First-principles data

With PBEsol, we obtain for Ta3Co3C (Fd-3m) a formation enthalpy of -0.40 eV per atom.
Calculations on V4CuLi3O12 (C2) with r2SCAN yield a formation enthalpy of -2.38 eV per atom.
With r2SCAN, we obtain for eta-Hf3N2 a formation enthalpy of -1.61 eV per atom.
With r2SCAN, we obtain for Tb4ZnSi3 (Pmm2) a formation enthalpy of -0.78 eV per atom.